Calculations on the wet-etch step in which HCl in water breaks the In-N bond of the InN cluster model In(OH)F(H2O)-NHIn(OH)2(H2O) (pathway with the new ligand coordinating to the metal first, 3 additional explicit waters, preformed etchant complex at 1 mol/L) with r²SCAN-D4/SMD//B3LYP-D4 (remark: this method missed its lab check; the vibrations don't confirm a saddle; includes the metal's uptake of water; the metal may hold too few waters; forms with a further bridge, which can be much lower, were left out) yield a Gibbs energy of the first transition state relative to the separated reactants (In-Cl forms, 25 °C) of -75.4 kJ/mol.

Calculations on the aqueous cleavage of the Ge-Si bond of GeH2-Si on an edge of a ten-atom cage cut from silicon and capped with H, as on a (100) face, with Si elsewhere (a cluster model of SiGe) by water (3 further explicit waters, in pure water, direct path with no adduct) with LC-ωPBE-D3(BJ)/SMD//B3LYP-D4 (remark: this method missed its lab check; no saddle was found, so a constrained structure stands in for it) yield a Gibbs energy of the first transition state relative to the separated reactants (Ge-O forms and Ge-Si breaks, 25 °C) of 193.9 kJ/mol.

With PBE0-D3(BJ)/SMD//B3LYP-D4, we obtain for the H2O2-induced oxidation in water of the Si–Ge linkage in a Si(OH)F2–GeH3 cluster representing SiGe (stepwise oxidation mechanism, 3 additional explicit waters, etchant concentration 1 mol/L) (remark: this method missed its lab check; in ωB97M-V/SMD it lies below a neighboring minimum, so is no barrier from that side) a Gibbs energy of the first transition state relative to the separated reactants (Si-O forms and H transfer, 25 °C) of 40.1 kJ/mol.

With DLPNO-CCSD(T)/CBS//B3LYP-D4 plus ωB97M-V/SMD solvation, we obtain for hydrolytic cleavage of the silicon–oxygen bond of the low-k organosilicate model compound Si(CH3)(OH)2-OH by H3O⁺ in aqueous acid (associative pathway, 3 additional explicit waters, etchant concentration 1 mol/L) (remark: this method missed its lab check; in ωB97M-V/SMD it lies below a neighboring minimum, so is no barrier from that side; probably too high, as the hydronium must stay beside the bond) a Gibbs energy of the first transition state relative to the separated reactants (Si-O forms and H transfer, 25 °C) of 78.0 kJ/mol and a Gibbs energy of the second transition state relative to the separated reactants (Si-O breaks and H transfer, 25 °C) of 74.2 kJ/mol.